Relaxed structures from a DFT study of Ga on In's site next to Mo on In's site in In2O3 (Ia-3); on the In site with 6 O at a mean 2.18 Å and the In site with 6 O at a mean 2.19 Å

They can include metastable forms, forms that only their symmetry keeps from distorting, and reference structures, such as a clean host or a free molecule. Many lattices were held, and may come from another functional. Learned potentials proposed many of the starting structures, and made any amorphous part.

A supercell with the defect (1 Ga, 62 In, 1 Mo and 96 O atoms, charge +1, net moment 2 μB), relaxed in HSE06:
160
Lattice="0 -10.157 -10.157 0 -10.157 10.157 -10.157 0 10.157" pbc="T T T"
In -2.159 -10.179 -7.648
O -0.968 -11.58 -6.451
O -1.426 -8.816 -6.077
In -2.541 -12.355 -5.088
In -0.003 -10.158 -5.079
O -1.421 -13.894 -4.107
O -3.701 -8.812 -4.111
O -4.125 -11.575 -3.731
O -1.359 -11.128 -3.671
O -0.966 -6.496 -3.743
In -0.002 -12.701 -2.884
In -2.192 -15.248 -2.539
In -2.897 -10.159 -2.541
In -2.193 -5.079 -2.544
In -0.025 -17.81 -2.178
In -5.082 -12.71 -2.197
In 0.001 -7.616 -2.196
O -6.53 -11.078 -1.475
O -3.73 -14.27 -1.419
O -1.356 -9.19 -1.424
O -0.968 -13.834 -1.343
O -4.122 -8.745 -1.346
O -0.96 -3.657 -1.339
O -1.415 -16.615 -0.969
O -3.712 -11.507 -0.969
O -1.418 -6.423 -0.974
In -5.075 -15.237 0.004
In -2.545 -13.045 0
In -7.665 -12.313 -0.015
In -0.004 -10.156 -0.003
In -5.089 -10.147 0.006
In -2.541 -7.96 -0.001
In -0.003 -5.079 0.004
In -2.53 -2.874 -0.008
Ga -0.046 -0.054 0.004
O -1.345 -1.305 0.868
O -3.642 -16.593 0.974
O -1.431 -11.502 0.967
O -6.509 -8.804 0.955
O -3.655 -6.418 0.97
O -0.849 -18.992 1.279
O -4.114 -13.812 1.342
O -6.086 -11.566 1.319
O -8.879 -11.024 1.317
O -0.971 -8.735 1.344
O -4.1 -3.647 1.34
O -1.342 -14.266 1.42
O -3.741 -9.184 1.418
O -6.42 -6.046 1.419
O -1.343 -4.083 1.419
In 0 -12.695 2.195
In -5.079 -7.609 2.197
In -2.882 -15.239 2.538
In -2.197 -10.155 2.537
In -7.303 -10.143 2.517
In -2.88 -5.071 2.537
In -5.09 -12.692 2.873
In -10.143 -7.64 2.863
In -0.006 -7.609 2.881
In -5.079 -2.542 2.884
O -1.334 -16.216 3.644
O -3.736 -11.131 3.65
O -3.731 -0.975 3.649
O -4.108 -16.66 3.737
O -6.421 -14.266 3.659
O -9.185 -13.805 3.722
O -0.956 -11.571 3.744
O -8.812 -9.19 3.669
O -6.055 -8.737 3.725
O -4.105 -6.499 3.735
O -1.344 -6.044 3.657
O -6.42 -4.101 3.665
O -3.658 -13.894 4.101
O -6.51 -11.496 4.086
O -1.422 -8.807 4.106
O -8.736 -6.415 4.103
O -3.659 -3.737 4.11
In -2.537 -17.435 5.068
In -5.076 -15.237 5.077
In -0.001 -15.225 5.075
In -7.619 -13.04 5.075
In -2.544 -12.357 5.073
In -5.077 -10.156 5.075
In -0.016 -10.139 5.085
In -7.615 -7.959 5.081
In -2.544 -7.273 5.079
In -5.078 -5.086 5.077
In -0.003 -5.076 5.075
In -7.605 -2.874 5.103
In -5.084 -0.012 5.077
O -8.743 -11.506 6.049
O -6.492 -16.611 6.056
O -1.415 -13.882 6.055
O -3.642 -8.823 6.062
O -6.503 -6.418 6.058
O -6.053 -13.827 6.421
O -4.098 -11.579 6.424
O -9.188 -8.739 6.424
O -0.965 -6.521 6.426
O -6.046 -3.662 6.424
O -3.729 -16.21 6.495
O -8.814 -14.277 6.503
O -1.33 -11.127 6.492
O -6.416 -9.185 6.501
O -3.734 -6.053 6.501
O -8.815 -4.04 6.511
O -6.521 -19.397 6.581
In -5.075 -17.765 7.281
In -0.021 -12.67 7.313
In -5.067 -7.623 7.283
In -7.278 -15.245 7.619
In -7.962 -10.157 7.618
In -2.859 -10.168 7.64
In -7.275 -5.07 7.622
In -5.081 -12.698 7.958
O -8.813 -16.267 8.739
O -3.73 -14.262 8.733
O -6.422 -11.124 8.742
O -8.811 -6.038 8.733
O -6.049 -16.654 8.815
O -9.191 -11.578 8.812
O -1.257 -9.29 8.829
O -4.063 -8.739 8.819
O -6.044 -6.493 8.817
O -9.262 -1.276 8.827
O -8.689 -19.103 9.106
O -6.506 -13.894 9.184
O -3.663 -11.504 9.19
O -8.737 -8.807 9.191
O -6.505 -3.695 9.183
In -7.613 -17.439 10.149
In -10.156 -15.247 10.16
In -5.075 -15.227 10.159
In -7.619 -12.351 10.158
In -5.07 -10.157 10.161
In -2.496 -8 10.184
In -7.613 -7.27 10.159
O -8.738 -13.899 11.134
O -6.482 -8.808 11.14
O -8.738 -3.705 11.119
O -9.177 -16.674 11.488
O -6.052 -11.572 11.512
O -9.184 -6.486 11.503
O -8.817 -11.125 11.578
O -3.701 -9.193 11.586
O -6.42 -6.047 11.579
In -10.144 -2.514 12.32
In -5.069 -7.62 12.358
In -7.955 -15.232 12.701
In -7.279 -10.156 12.698
In -7.961 -5.07 12.696
O -8.817 -9.19 13.836
O -9.174 -13.784 13.914
O -6.053 -8.744 13.92
O -6.522 -11.498 14.285
O -8.74 -6.425 14.27
In -7.632 -7.965 15.24
O -8.646 -11.379 16.379
O -9.174 -8.787 16.636
Mo -7.981 -10.129 17.816
